Simulation summary

(2×1)-reconstructed Si(100) surface with each dimer atom capped by a single H, band of the Si-H stretch of SiH bonded to three Si (3 modes per cell) at the reacting site after the step Si-H* + SiCl4 → Si-SiCl3* + HCl, 1.2 nm² supercell by r2SCAN+rVV10 (remark: the product may have lower forms) → min. harmonic freq. in the band 2178 cm-1, harmonic vibrational frequency of the band's highest mode 2193 cm-1